Simulation summary

formula	symmetry	method	result
Sb3AsTe6	P21/m, no. 11	r²SCAN shifted to the HSE06 gap + spin-orbit coupling	long-wavelength refractive index 5.32; clamped-ion dielectric permittivity ε(∞) 28.3; refractive index at a wavelength of 589 nm 4.69; long-wavelength birefringence 1.319; birefringence at a wavelength of 589 nm 0.979; threshold energy for direct absorption of 1 per micrometer 0.46 eV
NaCa2SbCl8	P2/m	r²SCAN+rVV10 shifted to the HSE06 gap	long-wavelength refractive index 1.86; clamped-ion dielectric permittivity ε(∞) 3.47; refractive index at a wavelength of 589 nm 1.93; long-wavelength birefringence 0.027; birefringence at a wavelength of 589 nm 0.026; Abbe number 18
RbLaMo2O8	P4/nnc, no. 126	r²SCAN shifted to the HSE06 gap	long-wavelength refractive index 1.95; clamped-ion dielectric permittivity ε(∞) 3.80; refractive index at a wavelength of 589 nm 1.99; long-wavelength birefringence 0.031; birefringence at a wavelength of 589 nm 0.034; Abbe number 31
C8H12B2N4O5	P21212, no. 18	r²SCAN+rVV10 shifted to the HSE06 gap	long-wavelength refractive index 1.70; clamped-ion dielectric permittivity ε(∞) 2.87; refractive index at a wavelength of 589 nm 1.72; long-wavelength birefringence 0.219; birefringence at a wavelength of 589 nm 0.235; Abbe number 35
ZrTeO5	C2/c, no. 15	r²SCAN shifted to the HSE06 gap	long-wavelength refractive index 1.97; clamped-ion dielectric permittivity ε(∞) 3.88; refractive index at a wavelength of 589 nm 2.01; long-wavelength birefringence 0.145; birefringence at a wavelength of 589 nm 0.160; Abbe number 37
La2MnO2Se2	P-4m2	r²SCAN shifted to the HSE06 gap	long-wavelength refractive index 2.34; clamped-ion dielectric permittivity ε(∞) 5.48; refractive index at a wavelength of 589 nm 2.46; long-wavelength birefringence 0.079; birefringence at a wavelength of 589 nm 0.107; Abbe number 14
A-site-ordered spinel LiGaCr4S8	-	r²SCAN shifted to the HSE06 gap	long-wavelength refractive index 2.78; clamped-ion dielectric permittivity ε(∞) 7.71; refractive index at a wavelength of 589 nm 3.16; threshold energy for direct absorption of 1 per micrometer 2.26 eV; calculated absorption onset energy minus bandgap 0.13 eV; threshold energy for direct absorption of 10 per micrometer 2.66 eV
C11H12Cl3NO3	P-1, no. 2	r²SCAN+rVV10 shifted to the HSE06 gap	long-wavelength refractive index 1.68; clamped-ion dielectric permittivity ε(∞) 2.82; refractive index at a wavelength of 589 nm 1.71; long-wavelength birefringence 0.107; birefringence at a wavelength of 589 nm 0.117; Abbe number 36
Sb2(SO4)3	R-3c	r²SCAN shifted to the HSE06 gap	long-wavelength refractive index 1.76; clamped-ion dielectric permittivity ε(∞) 3.09; refractive index at a wavelength of 589 nm 1.79; long-wavelength birefringence 0.021; birefringence at a wavelength of 589 nm 0.024; Abbe number 34
C3H5KN2O5	Pnnm, no. 58	r²SCAN+rVV10 shifted to the HSE06 gap	long-wavelength refractive index 1.60; clamped-ion dielectric permittivity ε(∞) 2.55; refractive index at a wavelength of 589 nm 1.62; long-wavelength birefringence 0.312; birefringence at a wavelength of 589 nm 0.333; Abbe number 46
Cs4PbMg3F12	R-3m, no. 166	r²SCAN shifted to the HSE06 gap	long-wavelength refractive index 1.54; clamped-ion dielectric permittivity ε(∞) 2.36; refractive index at a wavelength of 589 nm 1.55; long-wavelength birefringence 0.002; birefringence at a wavelength of 589 nm 0.002; Abbe number 65
AlH2P3O10·2H2O	P2/c, no. 13	r²SCAN+rVV10 shifted to the HSE06 gap	long-wavelength refractive index 1.53; clamped-ion dielectric permittivity ε(∞) 2.35; refractive index at a wavelength of 589 nm 1.54; long-wavelength birefringence 0.035; birefringence at a wavelength of 589 nm 0.036; Abbe number 94